Computed values

beta-gallium oxide (C2/m), substitutional Mo on the Ga site (Mo$_\text{Ga}$), charge +1, spin 1, on the Ga site with 6 O at a mean 2.00 Å, about C1 symmetry, nucleus: Ga with 4 O at 1.82 to 1.87 Å, 3.4 Å from the atom with the most spin by r²SCAN on HSE06 geometries (remark: the isotropic part lacks core polarization; in a test radical the isotropic part was over 25% off the all-electron value) -> ⁶⁹Ga isotropic hyperfine coupling 33.7 MHz, anisotropic part (A∥ − a$_{iso}$)/2 of the ⁶⁹Ga hyperfine interaction 1.68 MHz
wurtzite GaN (P63mc), Mg on Ga's site next to Zn on Ga's site, charge 0, spin 1, about Cs symmetry, nucleus: Ga with 4 N at 1.93 to 1.95 Å, 3.76 Å from the atom with the most spin, mean of 2 alike by PBEsol on HSE06 geometries (remark: probably depends on the cell's size; not a gapped ground state in this method; the isotropic part lacks core polarization) -> ⁶⁹Ga isotropic hyperfine coupling -15.7 MHz, anisotropic part (A∥ − a$_{iso}$)/2 of the ⁶⁹Ga hyperfine interaction 0.71 MHz